Simulation summary

According to transition-state theory on RPBE//r²SCAN+rVV10, the reaction O-Co(MeCp)* + H2O → O-Co(OH)* + MeCpH (co-reactant's ligand exchange; following O-H* + Co(MeCp)2 → O-Co(MeCp)* + MeCpH; the grafted Co is bonded to one O and one OH of the surface) on α-cristobalite SiO2(101) with 4.9 Q3 silanols (single Si-OH) per nm² (slab model with a 1.63 nm² lateral cell) (remark: r2SCAN+rVV10 missed its lab check on barriers; a higher saddle may lie on the way; a spin crossing wasn't calculated; the reference surface relaxed to a lower form) has a log rate (base 10, s⁻¹ per free site) with the gas at 1 Torr as the initial state, at 100 °C of -7.5, a log rate (base 10, s⁻¹ per free site) with the gas at 1 Torr as the initial state, at 200 °C of -5.6, a log rate (base 10, s⁻¹ per free site) with the gas at 1 Torr as the initial state, at 300 °C of -4.4, a log rate (base 10, s⁻¹ per free site) with the gas at 1 Torr as the initial state, at 400 °C of -3.5, a log10 k_ads→TS (k in s⁻¹) at 100 °C of -3.8 and a log10 k_ads→TS (k in s⁻¹) at 200 °C of -0.3.